compound	symmetry	case	functional	result
Mn$_2$Mg$_2$S$_3$Se	R3m	on the lattice of Mg2Cd2S3Se	HSE06	mean nearest-neighbor separation 2.505 Å; avg. NN distance at the Mn site (4 neighbors) 2.534 Å
NiLaSi	I4$_1$md	on the lattice of SmNiSi	PBEsol	mean nearest-neighbor separation 2.528 Å; avg. NN distance at the La site (12 neighbors) 3.064 Å
NaSbSe2	C2/c	on the lattice of NaSbS2	PBEsol	mean nearest-neighbor separation 2.742 Å; avg. NN distance at the Se site (6 neighbors) 2.847 Å
AlIn$_3$P$_4$	R-3m	+3% uniaxial strain along [0001], other dimensions held	r²SCAN	mean nearest-neighbor separation 2.694 Å; shortest P–neighbor distance in the first coordination shell 2.595 Å; distance from P to its farthest first-shell neighbor 2.794 Å
PtPd5As	P4/mmm	+1.5% biaxial strain in the (001) plane, other dimensions held	r²SCAN	mean nearest-neighbor separation 2.600 Å; shortest As–neighbor distance in the first coordination shell 2.503 Å; distance from As to its farthest first-shell neighbor 2.503 Å
CuPbSbTe$_3$	P2$_1$/m	on the lattice of BaCuSbTe3	HSE06	mean nearest-neighbor separation 2.849 Å; avg. NN distance at the Pb site (10 neighbors) 3.502 Å
MoTi$_2$ZrN$_4$	R3m	-1.5% biaxial strain in the (0001) plane, other dimensions held	r²SCAN	mean nearest-neighbor separation 2.129 Å; shortest Zr–neighbor distance in the first coordination shell 2.221 Å; distance from Zr to its farthest first-shell neighbor 2.226 Å
Ru$_5$Mo$_2$W$_3$	P4/mmm	on the lattice of Nb3Mo2Ru5	r²SCAN	mean nearest-neighbor separation 2.726 Å; avg. NN distance at the W site (12 neighbors) 2.799 Å
IrTe6Br3	R-3c	+1.5% uniaxial strain along [0001], other dimensions held	r2SCAN+rVV10	mean nearest-neighbor separation 2.760 Å; shortest Ir–neighbor distance in the first coordination shell 2.683 Å; distance from Ir to its farthest first-shell neighbor 2.683 Å
Ru$_7$Ir	Fm-3m	on the lattice of IrCo7	r²SCAN	mean nearest-neighbor separation 2.535 Å; avg. NN distance at the Ru site (12 neighbors) 2.535 Å
AuNi$_3$	P6$_3$/mmc	on the lattice of Ni3In	r²SCAN	mean nearest-neighbor separation 2.527 Å; avg. NN distance at the Au site (12 neighbors) 2.645 Å
Ga$_5$Ni$_2$RhRu$_2$	R-3m	on the lattice of Ru2RhNi2Al5	r²SCAN	mean nearest-neighbor separation 2.494 Å; average distance from the Ga site to the atoms in its nearest-neighbour shell 2.695 Å
Ba4PbSeI2	P2/m	-4.5% biaxial strain in the (001) plane, other dimensions held	r²SCAN	mean nearest-neighbor separation 3.347 Å; shortest Pb–neighbor distance in the first coordination shell 3.304 Å; distance from Pb to its farthest first-shell neighbor 3.340 Å
Ni$_4$Ti$_3$	I4/mmm	on the lattice of Ti3Pd4	r²SCAN	mean nearest-neighbor separation 2.576 Å; avg. NN distance at the Ni site (14 neighbors) 2.872 Å
Mg$_4$SiGe$_3$P$_2$As$_6$	P1	+1.5% uniaxial strain along [001], other dimensions held	r²SCAN	mean nearest-neighbor separation 2.413 Å; shortest As–neighbor distance in the first coordination shell 2.364 Å; distance from As to its farthest first-shell neighbor 2.664 Å
SrCu4Sb4	I4/m	on the lattice of SrAu4Sb4	PBEsol	mean nearest-neighbor separation 2.649 Å; avg. NN distance at the Cu site (4 neighbors) 2.686 Å
1T-PtS$_2$	P-3m1	+4.5% shear strain between [11-20] and [0001]	HSE06+D3	mean nearest-neighbor separation 2.366 Å; shortest S–neighbor distance in the first coordination shell 2.366 Å; distance from S to its farthest first-shell neighbor 2.373 Å
Mo$_2$ZrO$_8$	P-3m1	+2% uniaxial strain along [11-20], other dimensions held	rev-vdW-DF2	mean nearest-neighbor separation 1.796 Å; shortest Mo–neighbor distance in the first coordination shell 1.713 Å; distance from Mo to its farthest first-shell neighbor 1.803 Å
2H-CuYO$_2$	-	+2.4% biaxial strain in the (10-10) plane, other dimensions held	r²SCAN	mean nearest-neighbor separation 1.964 Å; shortest Cu–neighbor distance in the first coordination shell 1.851 Å; distance from Cu to its farthest first-shell neighbor 1.851 Å
InNbTiC	P-3m1	on the lattice of HfNbInC	r²SCAN	mean nearest-neighbor separation 2.428 Å; avg. NN distance at the Ti site (3 neighbors) 2.174 Å
In$_2$Au$_3$PdCa$_2$	P3m1	+2% biaxial strain in the (0001) plane, other dimensions held	r²SCAN	mean nearest-neighbor separation 2.907 Å; shortest Pd–neighbor distance in the first coordination shell 2.820 Å; distance from Pd to its farthest first-shell neighbor 3.191 Å
GaFeLa$_2$C	P4/mmm	on the lattice of Sc2FeGaC	r²SCAN	mean nearest-neighbor separation 2.212 Å; avg. NN distance at the La site (2 neighbors) 2.266 Å
PdNi5	C2/m	on the lattice of FeNi5	PBEsol	mean nearest-neighbor separation 2.406 Å; avg. NN distance at the Pd site (12 neighbors) 2.493 Å
Pt$_3$PdSi$_4$	P-1	-4.5% uniaxial strain along [100], other dimensions held	r²SCAN	mean nearest-neighbor separation 2.396 Å; shortest Pt–neighbor distance in the first coordination shell 2.386 Å; distance from Pt to its farthest first-shell neighbor 2.918 Å